Computed values

| Crystal | Case | Method | Remark | Result |
|---|---|---|---|---|
| dimerized Si(100)-(2×1) with one terminal Si-H bond per dimer atom | etch step (*O)(*Si)(*SiH)SiF + HF(g) → (*Si)(*SiH)SiF2···*OH (HF adding across the Si-O back bond; O inserted in one of its back bonds), cell area 1.18 nm² | HSE06-D3(BJ)//r²SCAN+rVV10 with a ωB97M-V cluster correction | not checked against measurements | adsorption energy before reaction (negative if bound) -0.35 eV; reaction energy (from the separated reactants to the product) 0.46 eV |
| α-cristobalite SiO₂(101) surface with a single-silanol density of 4.9 nm⁻² | reaction O-BCl2* + H2O → O-BCl(OH)* + HCl (co-reactant's ligand exchange; following O-H* + BCl3 → O-BCl2* + HCl; the grafted B is bonded to one O of the surface), 1.63 nm² supercell | ωB97M-V//r²SCAN+rVV10 with a CCSD(T) cluster correction | not checked against measurements | adsorption energy before reaction (negative if bound) -0.89 eV; reaction energy (from the separated reactants to the separated products) -0.51 eV; reaction energy (from the separated reactants to the adsorbed products, before desorption) -0.84 eV; desorption energy of the gaseous product 0.33 eV |